Compound	Space group	System	Functional	Remark	Result	lab value
tetragonal Ni2PdTiGe2	P4mm	Ga at the Ge position (next to 4 Ni, 4 Pd and 1 Ti), substitution level 1/8	DFT (r2SCAN)	-	density of states within about 0.4 eV of the Fermi energy 0.685 states/eV per atom; degree of spin polarisation around EF -9.45 %; total spin moment ms of the cell 5.882 Bohr magnetons; maximum local spin moment 0.731 Bohr magnetons	-
Ge13Si	R3	-	DFT (PBEsol)	-	Hill shear modulus 50.59 GPa; VRH Young's modulus 122.4 GPa; C11 144.7 GPa; C12 37.19 GPa; C13 28.73 GPa	-
monoclinic TiZrHfTe4Se2	Cm	-	optPBE-vdW	-	density of states within about 0.4 eV of the Fermi energy 0.344 states/eV per atom	-
TaNbWAl9	Fmm2	neutral W-on-Al antisite (next to 8 Al, 2 Nb and 2 Ta), 36-atom cell	DFT (r2SCAN)	-	mean radial displacement of the defect's first coordination shell (positive outward) -0.028 Å; maximum host-atom displacement 0.103 Å	-
α-MoO3	-	Ge at the O position (site 1 of 3), x_Ge = 8.33%	r²SCAN+rVV10	doubtful	total spin moment ms of the cell 0.258 Bohr magnetons; maximum local spin moment 0.099 Bohr magnetons	-
trigonal FeTa2K3O9	P-3m1	neutral K vacancy (site 1 of 2), 30-atom cell, chemical potentials of the pure elements	DFT (PBEsol)	-	defect formation enthalpy ΔHf 4.3 eV	-
tetragonal AlBa3O5	I4/mcm	Pb at the Al position, substitution level 1/8	DFT (r2SCAN)	-	substitution energy 5.3 eV	-
Ti4C2SSe	P-6m2	Cl substituting for S, 1 in 4	DFT (LDA)	doubtful: it includes the strain energy of another functional's geometry	substitution energy 1.0 eV	-
Mg6TiO8	Fm-3m	Na substituting for Mg, 1 in 24	DFT (r2SCAN)	-	lattice constant a 8.454 Å; avg. dopant–NN distance (6 neighbors) 2.229 Å; per-atom volume change ΔV/V0 0.952 %	-
cubic Hf3N4	I-43d	Ni substituting for Hf, 1 in 12	optB88-vdW	doubtful: the moment doesn't fit the electron count, so bands are partly filled on this k-mesh	computed occupied-unoccupied gap 0.000 eV	-
Pb5SSe2Te2	Immm	(001) surface, 11.0 Å film	hybrid DFT (HSE06)	-	electron affinity 3.9 eV	-
TiTa6W5	Immm	neutral Ti-on-Ta antisite (next to 1 Ti and 7 W), 24-atom cell	MS1	-	density of states within about 0.4 eV of the Fermi energy 0.945 states/eV per atom	-
W3Cr	Fm-3m	(110) surface, 6.5 Å film	r²SCAN+rVV10	doubtful	density of states within about 0.2 eV of the Fermi energy 0.900 states/eV per atom	-
rutile VO2	P4_2/mnm	La at the vanadium position, substitution level 1/8	DFT (r2SCAN)	-	lattice constant a 4.724 Å; lattice parameter c 3.059 Å; avg. dopant–NN distance (6 neighbors) 2.341 Å; per-atom volume change ΔV/V0 16.07 %	-
L12 FeNi3	Pm-3m	-	vdW-DF-cx	-	density of states within about 0.4 eV of the Fermi energy 0.873 states/eV per atom; degree of spin polarisation around EF -58.67 %; maximum local spin moment 2.897 Bohr magnetons	ordered moment 2.97 μB (Cu3Au type, for Fe, ordered, neutron diffraction)
orthorhombic PdZrSi	Pnma	vanadium at the Zr position, substitution level 1/8	DFT (r2SCAN)	-	computed occupied-unoccupied gap 0.000 eV	-